DFT results

formula  symmetry  case  functional  remark  result
Hf2MgN3I  P4/mmm  -  r2SCAN+SOC  -  density of states within about 0.4 eV of the Fermi level 0.192 states/eV per atom
ZrSeTe  P3m1  neutral Te vacancy defect, cell size N_atoms = 27  vdW-DF  -  density of states within about 0.4 eV of the Fermi level 0.364 states/eV per atom
Ba2SrHg3  P-3m1  -  DFT (PBEsol)  -  density of states within about 0.4 eV of the Fermi level 0.698 states/eV per atom; Drude plasma energy (mean over directions) 4.343 eV; Drude plasma energy (in the basal plane) 4.327 eV; Drude plasma energy (along c) 4.376 eV; resistivity times mean free path, ρλ (mean over directions) 16.35 10⁻¹⁶ Ω m²; resistivity times mean free path, ρλ (in the basal plane) 16.43 10⁻¹⁶ Ω m²
Ge2SiC  P3m1  Sb substituting for Ge (next to 1 C), 1 in 18  DFT (PBE)  -  density of states within about 0.4 eV of the Fermi level 0.185 states/eV per atom
PtPdSTe  Pmm2  -  DFT (PBEsol)  doubtful  density of states within about 0.4 eV of the Fermi level 0.222 states/eV per atom
Al4TaTi  Imma  -  DFT (PBE)  -  density of states within about 0.4 eV of the Fermi level 0.480 states/eV per atom
Si3CSn2  P3m1  neutral Si vacancy defect (next to 4 Si), cell size N_atoms = 24  DFT (PBEsol)  -  density of states within about 0.4 eV of the Fermi level 0.274 states/eV per atom
YB2C2  C2/m  substitutional Cl on the B site, sublattice concentration 1/12  DFT (PBE)  -  density of states within about 0.4 eV of the Fermi level 0.132 states/eV per atom